scalar-relativistic r2SCAN gives an isolated neutral Hf–Tl atom pair (lowest-energy state found, classical scattering from the repulsive branch, Tl incident on Hf at rest, as a function of laboratory energy) (remark: not checked against measurements) a nuclear stopping cross section (at 215 eV) of 620 eV Å², a nuclear stopping cross section (at 644 eV) of 1210 eV Å², a nuclear stopping cross section (at 2145 eV) of 2390 eV Å² and a nuclear stopping cross section (at 6435 eV) of 4200 eV Å².